α-aluminium oxide, Mg-on-Al substitution next to a Zr-on-Al substitution (Mg_Al–Zr_Al), charge 0, atom: Zr with 6 O at 1.95 to 2.18 Å, part of the defect; r²SCAN; Zr Bader charge q (ground state): 2.62 e
baddeleyite (zirconium oxide), Mg-on-Zr substitution next to a Ta-on-Zr substitution (Mg_Zr–Ta_Zr), charge -1; r²SCAN; Bader charge on a single Zr atom at 4.5 Å from the defect centre: 2.64 e
monoclinic hafnium dioxide (space group P2₁/c, #14), Zr-on-Hf substitution next to a Zr-on-Hf substitution (Zr_Hf–Zr_Hf), charge 0, atom: Zr with 7 O at 2.05 to 2.26 Å, part of the defect; r²SCAN; Zr Bader charge q (ground state): 2.66 e
cubic RuTi (space group Pm3̄m, #221), vacancy-mediated migration of Zr, starting from Zr on Ru's site and a vacancy of Ru, whose lowest pair has Zr moved to Ti's site; r²SCAN (remark: a structure wasn't relaxed in its final electronic state); net atomic charge of Zr from Bader analysis, lowest-energy state: 1.40 e; Zr magnetic moment in the lowest-energy configuration: 0.1 μB; ground-state relaxation volume: 6.1 Å³; d_min(Zr-Ru) in the lowest-energy configuration: 2.67 Å; d_min(Zr-Ti) in the lowest-energy configuration: 2.85 Å
tetragonal niobium trialuminide (space group I4/mmm, #139), vacancy-mediated migration of Zr, on Al's site, paired with a vacancy of Al; r²SCAN; net atomic charge of Zr from Bader analysis, lowest-energy state: 0.92 e; Zr magnetic moment in the lowest-energy configuration: 0 μB; ground-state relaxation volume: 7.7 Å³; d_min(Zr-Nb) in the lowest-energy configuration: 2.81 Å; d_min(Zr-Al) in the lowest-energy configuration: 2.87 Å